DFT results

Compound & Case & Theory & Remark & Etch product desorption energy [eV] \\
\hline
(0001) LaF$_3$ & reaction LaI3* → La vacancy + LaI3(g) at a top La atom (originally bonded to 9 F), surface unit cell of 1.33 nm² & RPBE//r2SCAN+rVV10 & not checked against measurements & 2.85 \\
surface-fluorinated β-Ga$_2$O$_3$(010), 11.6 F nm⁻² & reaction Ga(C2H5)2* + F* → Ga vacancy + GaF(C2H5)2(g) at a top Ga atom (originally bonded to 3 F and 2 O), surface unit cell of 1.37 nm² & rev-vdW-DF2//r2SCAN+rVV10 & not checked against measurements; a state may be metastable; the surface is metastable, as it has a lower form & 2.96 \\
HfOF$_2$ (amorphous) & reaction Hf* + 4 F* → Hf vacancy + HfF4(g) at a top Hf atom (originally bonded to 6 F), surface unit cell of 1.39 nm² & rev-vdW-DF2//r2SCAN+rVV10 & not checked against measurements; one site of one small amorphous model & 2.25 \\
Cl-covered monoclinic HfO$_2$(-111), 9.2 Cl atoms/nm² & reaction Hf(hfac)4* → Hf vacancy + Hf(hfac)4(g) at a top Hf atom (originally bonded to 4 O and 3 Cl), surface unit cell of 1.31 nm² & r2SCAN+rVV10 & not checked against measurements; crowded by its periodic images; includes the strain of a crowded layer; may include a rearrangement of the surface & 1.71 \\
(111) SrF$_2$ & reaction Sr(C2H5)* + F* → Sr vacancy + SrF(C2H5)(g) at a top Sr atom (originally bonded to 7 F), surface unit cell of 1.29 nm² & ωB97M-V//r2SCAN+rVV10 & not checked against measurements & 6.49 \\
(001) SnF$_4$ & reaction Sn(TMEDA)* + 4 F* → Sn vacancy + SnF4(TMEDA)(g) (TMEDA = tetramethylethylenediamine) at a top Sn atom (originally bonded to 6 F), surface unit cell of 1.65 nm² & RPBE//r2SCAN+rVV10 & not checked against measurements & 0.95 \\
β-ZrF$_4$(100) with one added ZrF$_4$ unit & reaction Zr(C2H5)* + 3 F* → ZrF3(C2H5)(g) at the added Zr atom (originally bonded to 6 F), surface unit cell of 1.54 nm² & rev-vdW-DF2//r2SCAN+rVV10 & not checked against measurements & 1.65 \\
fluorinated alpha-Al$_2$O$_3$(0001), 10.2 F/nm² & reaction Al(CO)2* + 3 F* → Al vacancy + AlF3(CO)2(g) at a top Al atom (originally bonded to 3 F and 3 O), restructured surface, 1.37 nm² supercell & RPBE//r2SCAN+rVV10 & not checked against measurements; a state may be metastable; the starting site has a lower form; the surface has many rebuilt forms, and lower ones may exist & 2.15 \\
bare wurtzite ZnO(10-10) & reaction ZnCl2(N2H4)* + 2 H* (on O) → Zn vacancy holding 2 H + ZnCl2(N2H4)(g) at a top Zn atom (originally bonded to 3 O), 1.34 nm² cell & rev-vdW-DF2//r2SCAN+rVV10 & not checked against measurements; a state may be metastable & 3.32 \\
InF3(01-12) & reaction In(CH3)3* → In vacancy + In(CH3)3(g) at a top In atom (originally bonded to 6 F), 1.17 nm² cell & rev-vdW-DF2//r2SCAN+rVV10 & not checked against measurements; a state may be metastable & 1.89 \\
(10-14) MgCl$_2$ & reaction MgI* + Cl* → Mg vacancy + MgClI(g) at a top Mg atom (originally bonded to 5 Cl), surface unit cell of 1.56 nm² & r2SCAN+rVV10 & not checked against measurements & 3.19 \\
F-covered bixbyite Y$_2$O$_3$(111) with 3.1 F atoms per nm² & reaction YCl* + 2 F* → Y vacancy + YF2Cl(g) at a top Y atom (originally bonded to 3 O and 3 F), surface unit cell of 1.94 nm² & ωB97M-V//r2SCAN+rVV10 & not checked against measurements & 9.03 \\